Calculated properties

## aqueous-phase scission of the germanium–silicon bond in GeH₂(SiH₃)-SiH₃ (a molecular model for SiGe) by the H₂F₃⁻ ion, 3 additional explicit water molecules, 1 M etchant, direct pathway without adduct formation
r2SCAN-D4/SMD//B3LYP-D4 results
remark: this method missed its lab check
G(reactant complex) − G(separated reactants) at 25 °C: 30.9 kJ mol⁻¹
relative Gibbs energy of the TS at 25 °C (Ge-F formation, Ge-Si cleavage and 2 H transfers, separated reactants = 0): 160.7 kJ mol⁻¹
Gibbs free energy of the product complex relative to the separated reactants at 25 °C: 32.6 kJ mol⁻¹

## the aqueous cleavage of the Si-Si bond of SiH3-SiH3 (a cluster model of silicon) by HF with acetic acid, 3 further explicit waters, etchant at 1 mol/L, its parts already together, direct path with no adduct
PBE0-D3(BJ)/SMD//B3LYP-D4 results
remark: this method missed its lab check
G(reactant complex) − G(separated reactants) at 25 °C: 30.0 kJ mol⁻¹
ΔG_TS vs. isolated reactants (Si–F formation + Si–Si scission + 4 H transfers, T = 25 °C): 110.6 kJ mol⁻¹
Gibbs free energy of the product complex relative to the separated reactants at 25 °C: -35.7 kJ mol⁻¹

## the aqueous cleavage of the Ti-N bond of Ti(OOH)(OH)2-NHTi(OH)3 (a cluster model of titanium nitride in peroxide) by OH⁻, 3 further explicit waters, etchant at 1 mol/L, hydrolysis
r2SCAN-D4/SMD//B3LYP-D4 results
remark: this method missed its lab check; includes the metal's uptake of water; the metal may hold too few waters; forms with a further bridge, which can be much lower, were left out
G(reactant complex) − G(separated reactants) at 25 °C: -30.0 kJ mol⁻¹
ΔG_TS relative to the free reactants for Ti–N bond scission at 25 °C: -27.4 kJ mol⁻¹
Gibbs free energy of the product complex relative to the separated reactants at 25 °C: -137.7 kJ mol⁻¹

## the aqueous cleavage of the Si-O bond of Si(OH)2F-OSiH3 (a cluster model of SiO2) by F⁻, 3 further explicit waters, etchant at 1 mol/L, associative path
ωB97M-V/SMD//B3LYP-D4 results
remark: this method missed its lab check
G(reactant complex) − G(separated reactants) at 25 °C: 10.7 kJ mol⁻¹
G(TS1) − G(separated reactants) for Si–F formation at 25 °C: 21.2 kJ mol⁻¹
ΔG of the adduct intermediate with respect to the separate reactants at 25 °C: -0.9 kJ mol⁻¹
ΔG of TS2 vs. separated reactants (Si–O cleavage, 25 °C): 61.1 kJ mol⁻¹
Gibbs free energy of the product complex relative to the separated reactants at 25 °C: 9.2 kJ mol⁻¹

## reaction in water in which HO₂⁻ oxidizes the Ge-H bond of GeH(SiH₃)(OH)-H (a molecular model of SiGe), 3 extra explicit H2O, [etchant] = 1 M, multistep oxidation pathway
DLPNO-CCSD(T)/CBS//B3LYP-D4 plus ωB97M-V/SMD solvation results
remark: this method missed its lab check
G(reactant complex) − G(separated reactants) at 25 °C: 12.1 kJ mol⁻¹
ΔG of the adduct intermediate with respect to the separate reactants at 25 °C: 25.1 kJ mol⁻¹
Gibbs free energy of TS2 (H–O bond formation, Ge–H and O–O bond cleavage) relative to the separated reactants at 25 °C: 107.1 kJ mol⁻¹
Gibbs free energy of the product complex relative to the separated reactants at 25 °C: -375.7 kJ mol⁻¹

## aqueous cleavage of the Si-F bond of Si(SiH3)3-F (a cluster model of silicon after a halogen's etch) by water (helped by F⁻), 1 M etchant, 3 more waters treated explicitly, associative channel
ωB97M-V/SMD//B3LYP-D4 results
remark: this method missed its lab check
G(reactant complex) − G(separated reactants) at 25 °C: 22.5 kJ mol⁻¹
free energy of activation from the separated reactants to the first transition state at 25 °C (Si–O bond formation with 2 hydrogen transfers): 50.2 kJ mol⁻¹
ΔG of the adduct intermediate with respect to the separate reactants at 25 °C: 40.7 kJ mol⁻¹
ΔG of TS2 vs. separated reactants (Si–F cleavage, 25 °C): 53.2 kJ mol⁻¹
Gibbs free energy of the product complex relative to the separated reactants at 25 °C: 20.5 kJ mol⁻¹

## aqueous reaction Si(CH₃)₃-OSi(CH₃)₃ + OH⁻ (Si–O bond scission), 1 M etchant, 3 more waters treated explicitly, associative channel
ωB97M-V/SMD//B3LYP-D4 results
remark: this method missed its lab check
G(reactant complex) − G(separated reactants) at 25 °C: 31.4 kJ mol⁻¹
G(TS1) − G(separated reactants) for Si–O formation at 25 °C: 80.3 kJ mol⁻¹
ΔG of the adduct intermediate with respect to the separate reactants at 25 °C: 75.4 kJ mol⁻¹
ΔG of TS2 vs. separated reactants (Si–O cleavage, 25 °C): 82.6 kJ mol⁻¹
Gibbs free energy of the product complex relative to the separated reactants at 25 °C: 21.3 kJ mol⁻¹

## the aqueous cleavage of the Si-Si bond of Si(SiH3)2F-SiH3 (a cluster model of silicon) by F⁻, 3 further explicit waters, etchant at 1 mol/L, associative path
PBE0-D3(BJ)/SMD//B3LYP-D4 results
remark: this method missed its lab check
G(reactant complex) − G(separated reactants) at 25 °C: 32.9 kJ mol⁻¹
G_rel of the 1st intermediate (adduct, T = 25 °C, referenced to separated reactants): 16.2 kJ mol⁻¹
ΔG of the second intermediate vs. separated reactants (bond broken, new group bound to the center, 25 °C): 76.1 kJ mol⁻¹
ΔG(25 °C) for separated reactants → TS3 (H transfer accompanying Si–O formation): 83.8 kJ mol⁻¹
Gibbs free energy of the product complex relative to the separated reactants at 25 °C: -56.7 kJ mol⁻¹

## the aqueous cleavage of the Si-Si bond of SiH-Si under the dimer of a nine-atom cage cut from Si(100) and capped with H (a cluster model of silicon) by F⁻, 3 further explicit waters, etchant at 1 mol/L, direct path with no adduct
PBE0-D3(BJ)/SMD//B3LYP-D4 results
remark: this method missed its lab check
G(reactant complex) − G(separated reactants) at 25 °C: 31.6 kJ mol⁻¹
Gibbs free energy change from the isolated reactants to the first transition state, where the silicon–fluorine bond forms and the silicon–silicon bond breaks, at 25 °C: 107.6 kJ mol⁻¹
G(intermediate) − G(separated reactants) at 25 °C (bond broken, new group on the center): 92.3 kJ mol⁻¹
relative Gibbs energy of TS2 (hydrogen transfer, 25 °C, separated reactants as zero): 122.6 kJ mol⁻¹
Gibbs free energy of the product complex relative to the separated reactants at 25 °C: 3.5 kJ mol⁻¹

## aqueous oxidation of the Si-Si bond of SiH2(OH)-Si(GeH3)3 (a cluster model of SiGe) by HO2⁻, 3 extra explicit H2O, [etchant] = 1 M, multistep oxidation pathway
PBE0-D3(BJ)/SMD//B3LYP-D4 results
remark: this method missed its lab check
G(reactant complex) − G(separated reactants) at 25 °C: -14.6 kJ mol⁻¹
G(TS1) − G(separated reactants) for Si–O formation at 25 °C: 23.0 kJ mol⁻¹
ΔG of the adduct intermediate with respect to the separate reactants at 25 °C: 1.8 kJ mol⁻¹
ΔG‡ of TS2 for Si–O formation with Si–Si cleavage, O–O cleavage and H transfer at 25 °C, measured from the separated reactants: 5.0 kJ mol⁻¹
Gibbs free energy of the product complex relative to the separated reactants at 25 °C: -490.9 kJ mol⁻¹

## aqueous-phase scission of the tungsten–oxygen bond in WO₂(OH)-OWO₂OH (a molecular model for WO₃) by the OH⁻ ion, 1 further explicit water, etchant at 1 mol/L, hydrolysis
LC-ωPBE-D3(BJ)/SMD//B3LYP-D4 results
remark: this method missed its lab check; includes the metal's uptake of water; the metal may hold too few waters; with so few waters the separated reactants lie too high, so the etchant seems too reactive; forms with a further bridge, which can be much lower, were left out
G(reactant complex) − G(separated reactants) at 25 °C: -106.1 kJ mol⁻¹
ΔG_TS relative to the free reactants for W–O bond scission at 25 °C: -96.9 kJ mol⁻¹
Gibbs free energy of the product complex relative to the separated reactants at 25 °C: -105.8 kJ mol⁻¹

## the aqueous cleavage of the Si-Si bond of Si(OH)3-SiH3 (a cluster model of silicon) by OH⁻, 6 further explicit waters, etchant at 1 mol/L, associative path
r2SCAN-D4/SMD//B3LYP-D4 results
remark: this method missed its lab check
G(reactant complex) − G(separated reactants) at 25 °C: -26.4 kJ mol⁻¹
ΔG‡(TS1) vs. separated reactants (Si–O formation + H transfer, 25 °C): 30.8 kJ mol⁻¹
G_rel of the 1st intermediate (adduct, T = 25 °C, referenced to separated reactants): 12.0 kJ mol⁻¹
Gibbs energy change from the separated reactants to transition state 2 (Si–Si bond scission) at 25 °C: 18.7 kJ mol⁻¹
ΔG of the second intermediate vs. separated reactants (bond broken, new group bound to the center, 25 °C): -26.9 kJ mol⁻¹
ΔG(TS3, H transfer) vs. separated reactants at 25 °C: -25.4 kJ mol⁻¹